Computed values

When a neutral vanadium-on-nickel antisite defect (next to 12 Ni) in Ni7 V1 (Fm-3m) (32-atom host supercell, Ni-rich regime) is calculated with DFT-r2SCAN, the defect formation energy is -1.12 eV. When a neutral missing indium atom (site 4 of 6) in In3 N1 P2 (Cm) (36-atom cell, chemical potentials of the pure elements) is calculated with r2SCAN+rVV10, the defect formation energy is 2.89 eV.